{"compound": "D019 MoCo3", "space_group": "P63/mmc", "system": "Cd substituting for Mo, 1 in 6", "method": "r2SCAN", "substitutional energy [eV]": 1.96}
{"compound": "tetragonal Al2Ru3Ti", "space_group": "P4/mmm", "method": "HSE06", "calculated E_gap [eV]": 0.00}
{"compound": "cubic InPdPtZr", "space_group": "F-43m", "system": "tin at the indium position (Sn(In)), 1 in 8", "method": "HSE06", "density of states within about 0.4 eV of the Fermi energy [states/eV per atom]": 0.447}
{"compound": "tetragonal AlCu2InTe4", "space_group": "I-4", "system": "mercury at the indium position (Hg(In)), 1 in 5", "method": "r²SCAN+D3(BJ)-ATM", "remark": "doubtful: it includes the strain energy of another functional's geometry", "substitutional energy [eV]": 0.84}
{"compound": "tetragonal Br4Cl2NiRb2(101) surface", "space_group": "I4/mmm", "system": "17.3 Å film", "method": "r²SCAN+rVV10", "specific surface energy [J m⁻²]": 0.19}
{"compound": "TiNbCSn", "space_group": "P-3m1", "system": "neutral Ti-on-Nb antisite, 32-atom cell, from the pure elements", "method": "PBEsol", "E_form [eV]": -0.69}
{"compound": "hexagonal HfSc2Zn6", "space_group": "P6/mmm", "system": "neutral scandium-on-zinc antisite defect (Sc(Zn)), 27-atom cell", "method": "r2SCAN", "average outward displacement of the defect's nearest neighbors [Å]": 0.090, "greatest distance moved by any host atom [Å]": 0.219}
{"compound": "monoclinic BCuSe2", "space_group": "C2/m", "system": "iodine at the selenium position (I(Se)) (3-fold site), 1 in 16", "method": "MS-PBEl", "remark": "doubtful: it includes the strain energy of another functional's geometry", "substitutional energy [eV]": 0.65}
{"compound": "monoclinic Ca5Pt2", "space_group": "C2/c", "method": "AM05", "density of states within about 0.4 eV of the Fermi energy [states/eV per atom]": 0.531}
{"compound": "tetragonal CuMgP(001) surface", "space_group": "P4/nmm", "system": "12.2 Å film", "method": "HSE06", "calculated E_gap [eV]": 0.92}
{"compound": "FeCo3Ni2", "space_group": "C2/m", "system": "(100) surface, 10.4 Å film", "method": "HSE06", "remark": "doubtful: it includes the strain energy of another functional's geometry", "specific surface energy [J m⁻²]": 1.89}
{"compound": "PuBr3-type neodymium bromide", "system": "free-standing 2D crystal, 1 layer", "method": "r²SCAN+D3(BJ)", "remark": "doubtful: the reference from which the result counts may be unsound", "cleaving energy [J m⁻²]": 0.19}
{"compound": "monoclinic Al8TaTi2W", "space_group": "Pm", "method": "GAM", "density of states within about 0.4 eV of the Fermi energy [states/eV per atom]": 0.552}
{"compound": "TiSiO4", "space_group": "P63mc", "method": "rigid-ion Morse (force field)", "remark": "without LO-TO splitting", "highest Γ-point phonon frequency [cm-1]": 1057}
{"compound": "monoclinic Al4BGa3N8", "space_group": "Cm", "system": "tin at the gallium position (Sn(Ga)) (site 2 of 2), 1 in 12", "method": "PBEsol", "substitutional energy [eV]": 3.43}
{"compound": "strontium trisulfide", "system": "thin film exposing the (100) face, about 13 Å thick, with O for the outermost S", "method": "HSE06", "remark": "doubtful: the cells may differ in a second way, such as a distortion that only some of them made, so their differences needn't come from the stated change", "E_vac − E_CBM [eV]": 2.50}